Calculated properties

Crystal, Symmetry, System, Functional, Calculated band gap Eg [eV]
VNi₅, #216, constrained to the ZrNi₅ lattice, PBEsol+DMFT, 0.00